{"compound": "HfNi2B2", "space_group": "C2/c", "system": "double counting: fixed, bands: pbesol, kelvin: 600", "method": "PBEsol+DMFT at 600 K with a fixed double counting, paramagnetic", "DMFT spectral gap in the paramagnetic state [eV]": 0.0, "DMFT mass enhancement 1/Z": 1.17, "Sommerfeld coefficient γ per formula unit from DMFT [mJ/(mol K²)]": 7.6, "max. long-lived local moment mz (DMFT, PM phase) [μ_B]": 0.05, "largest single-axis instantaneous local moment from dynamical mean-field theory [μ_B]": 1.06}
{"compound": "IrNb₃", "space_group": "Pm3̄n, #223", "method": "PBEsol+DMFT at 600 K with a fixed double counting, paramagnetic", "DMFT spectral gap in the paramagnetic state [eV]": 0.0, "DMFT mass enhancement 1/Z": 1.08, "Sommerfeld coefficient γ per formula unit from DMFT [mJ/(mol K²)]": 8.1, "instantaneous local moment from dynamical mean-field theory [μ_B]": 1.715, "long-time local moment from DMFT [μ_B]": 0.06, "expt.": "band gap = 0 eV (A15, a metal, no gap)"}
{"compound": "As₂HfNi₄", "space_group": "P4₂/mnm, #136", "method": "PBEsol+DMFT at 600 K with a fixed double counting, paramagnetic", "DMFT spectral gap in the paramagnetic state [eV]": 0.0, "DMFT mass enhancement 1/Z": 1.37, "Sommerfeld coefficient γ per formula unit from DMFT [mJ/(mol K²)]": 20.6, "largest single-axis instantaneous local moment from dynamical mean-field theory [μ_B]": 0.99, "max. long-lived local moment mz (DMFT, PM phase) [μ_B]": 0.08}
{"compound": "FeSbTi", "space_group": "F4̄3m, #216", "method": "r2SCAN+DMFT at 600 K with a fixed double counting, paramagnetic", "DMFT spectral gap in the paramagnetic state [eV]": 0.0, "largest single-axis instantaneous local moment from dynamical mean-field theory [μ_B]": 1.87, "long-time local moment from DMFT [μ_B]": 1.03}
{"compound": "η-CCr₃Nb₃", "method": "PBEsol+DMFT at 600 K with a fixed double counting, paramagnetic", "DMFT spectral gap in the paramagnetic state [eV]": 0.0, "DMFT mass enhancement 1/Z": 1.19, "Sommerfeld coefficient γ per formula unit from DMFT [mJ/(mol K²)]": 4.6, "largest single-axis instantaneous local moment from dynamical mean-field theory [μ_B]": 2.06, "max. long-lived local moment mz (DMFT, PM phase) [μ_B]": 0.23}
{"compound": "Ni₃PtSi₄", "space_group": "P2₁/m, #11", "method": "r2SCAN+DMFT at 600 K with a fixed double counting, paramagnetic", "DMFT spectral gap in the paramagnetic state [eV]": 0.0, "DMFT mass enhancement 1/Z": 1.09, "Sommerfeld coefficient γ per formula unit from DMFT [mJ/(mol K²)]": 4.9, "largest single-axis instantaneous local moment from dynamical mean-field theory [μ_B]": 0.95, "max. long-lived local moment mz (DMFT, PM phase) [μ_B]": 0.04}
{"compound": "CdGdNi₄", "space_group": "F4̄3m, #216", "method": "PBEsol+DMFT at 600 K with a fixed double counting, paramagnetic", "DMFT spectral gap in the paramagnetic state [eV]": 0.0, "DMFT mass enhancement 1/Z": 1.57, "Sommerfeld coefficient γ per formula unit from DMFT [mJ/(mol K²)]": 14.9, "largest single-axis instantaneous local moment from dynamical mean-field theory [μ_B]": 1.00, "max. long-lived local moment mz (DMFT, PM phase) [μ_B]": 0.12}
{"compound": "Te₈V₅", "space_group": "C2/m, #12", "method": "r2SCAN+DMFT at 600 K with a fixed double counting, paramagnetic", "DMFT spectral gap in the paramagnetic state [eV]": 0.0, "largest single-axis instantaneous local moment from dynamical mean-field theory [μ_B]": 2.68, "max. long-lived local moment mz (DMFT, PM phase) [μ_B]": 2.31}